Formula & Space group & System & Method & Remark & Result \\
\hline
Ba₂CaO₆Te & No. 225 & - & hybrid DFT (HSE06) & - & volume per atom 14.8 Å³ per atom \\
MgRu8Zn & P2/m & - & DFT (r2SCAN) & - & E_f 0.00 eV/atom \\
LiAgZnGeO4 & Pc & - & DFT (r2SCAN) & - & density ρ 5.36 g/cm3; energy above the convex hull of competing phases 24 meV per atom; crystal binding energy relative to isolated atoms 4.20 eV/atom \\
LiNaO₄W & No. 91 & - & DFT (r2SCAN) & - & E_ST(h⁺) 0.80 eV; hole polaron level above the VBM 2.25 eV \\
Cd₃Na₁₄O₂₀Sb₄ & No. 2 & - & DFT (r2SCAN) & - & E_f -1.70 eV/atom \\
C₂N₃Sc₂Ti₃ & No. 139 & (001) surface & DFT (r2SCAN) & - & work function φ 2.53 eV \\
InP₅RuSi₂ & No. 1 & - & DFT (r2SCAN) & - & density ρ 4.44 g/cm3; energy above the convex hull of competing phases 145 meV per atom; crystal binding energy relative to isolated atoms 4.18 eV/atom \\
K₃O₄Pt & No. 123 & - & DFT (r2SCAN) & - & volume per atom 17.6 Å³ per atom \\
Cs₄O₄STe & No. 26 & - & hybrid DFT (HSE06) & - & volume per atom 30.6 Å³ per atom \\
AsGeSiTeZr₂ & No. 129 & - & DFT (r2SCAN) & - & E_f -0.84 eV/atom \\
NiBe & Cmcm & (010) surface, sites: 2 & the study of adsorption in the RPA (on RPBE's orbitals and structures) & - & ΔE_RPA (top − best non-top site) for H adsorption 0.19 eV; RPA energy of CO bound to a single surface atom minus that at its lowest-energy other site -0.01 eV \\
titanium(IV) telluride & No. 165 & - & r²SCAN+rVV10 & - & sliding barrier ΔE_slide 0.33 meV/Å²; energy barrier for interlayer sliding at the more resistant gap if two exist 0.33 meV/Å² \\
Cd(OH)F & P63mc & (10-10) surface & band alignment in G0W0 (on r²SCAN's bands) & a learned potential puts a cut that couldn't be used 0.06 J/m² lower; the crystal distorts in a learned potential & ionization energy (G0W0) 8.51 eV; electron affinity χ at the G_0W_0 level 3.55 eV \\
F₂La₂NiO₃ & No. 66 & - & r²SCAN+U & - & E_f -3.36 eV/atom \\
BaCsHf₆N₉ & No. 149 & - & DFT (r2SCAN) & - & E_f -1.67 eV/atom \\
As₃B₄Sb & No. 31 & - & the study of doping limits (r²SCAN, against HSE06's band edges) & - & lowest Fermi level attainable by p-type doping, referenced to the VBM -0.95 eV; n-type doping limit below the conduction band minimum 0.18 eV \\
Cu₁₆RuS₁₆Si₇Te₁₆Zn₈ & No. 3 & - & r²SCANh & - & net magnetization 0.00 μ_B/atom \\
Be₂Pt₃Y & No. 191 & neutral Pt monovacancy & DFT (r2SCAN) & - & vacancy-induced Δμ_tot 0.00 μB \\
RhS₆Sc₃ & No. 22 & - & r²SCAN+rVV10 & - & bulk modulus B_0 66 GPa \\
OPb₃Zr₅ & No. 193 & (112̄2) surface & DFT (PBEsol) & - & work function φ 3.81 eV \\
Pd₂Sc₂Se₃ & No. 166 & - & DFT (r2SCAN) & - & net magnetization 0.00 μ_B/atom \\
Al₅Co₃MnNi & No. 160 & (0001) surface & DFT (r2SCAN) & - & surface energy γ 1.80 J m⁻² \\
N₇Ti₈ & No. 212 & - & DFT (PBEsol) & - & net magnetization 0.00 μ_B/atom \\
aluminium arsenate & No. 65 & - & G0W0 from r²SCAN (with r²SCAN's spin-orbit coupling added) & - & theoretical smallest direct gap from G0W0 with spin-orbit coupling 4.56 eV; theoretical energy difference between the lowest direct and fundamental quasiparticle gaps (G₀W₀ including spin–orbit coupling) 0.00 eV \\